Zr3MoCu2 (space group P4/mmm) | r2SCAN | volume 17.8 Å³/atom
SnRuGe (space group F4̄3m) | HSE06 (remark: doubtful: it includes the strain energy of another functional's geometry) | energy of formation -0.01 eV/atom
MnRhF₆ (space group R3̄) | r2SCAN (remark: not the ground state; without LO-TO splitting) | top optical phonon 511 cm-1
Y₂S₂Se (space group Immm) | HSE06 | theoretical smallest direct gap 3.151 eV
PtNi₃Al₄ (space group Cmmm) | r²SCAN-L | energy of formation -0.72 eV/atom
Au₂SiSe₃ (space group Cc) | HSE06 | theoretical smallest direct gap 2.043 eV
FrKI₂ (space group R3̄m) | PET-MAD-S 1.6+D3(BJ) (machine-learned potential) (remark: without LO-TO splitting) | top optical phonon 107 cm-1
ZnP₂ (space group P6₃/mmc) | HISS+SOC | lowest optical phonon at the zone centre (negative if imaginary) 38.28 cm⁻¹
MoPt2Se4Te2 (space group P-3m1) | rVV10 | density of states within about 0.2 eV of the Fermi level 0.368 states/eV per atom | spin polarisation near the Fermi level 63.30 % | shear modulus (Hill average) 26.56 GPa | Young's modulus (Hill average) 68.58 GPa | elastic constant C11 125.3 GPa | elastic constant C12 46.99 GPa
Sb₂Se₂Te (space group R3m) | LC-ωPBE | theoretical smallest direct gap 4.475 eV
CsBeCl₃ (space group Cmc2₁) | r2SCAN | volume 29.4 Å³/atom
CoPtSi₄ (space group P4/mmm), under an applied pressure of 3 GPa | r2SCAN | resistivity from phonons at 300 K (in the basal plane) 12.61 μΩ cm | resistivity from phonons at 300 K (along c) 17.85 μΩ cm | electron-phonon coupling constant λ 0.350 | electrons' mean free path at 300 K 12.71 nm